[r²SCAN+U] Sr2La2CoFeO8 [Pm, No. 6]: me*[010] = 1.8 mₑ, electron effective mass along a = 2.3 mₑ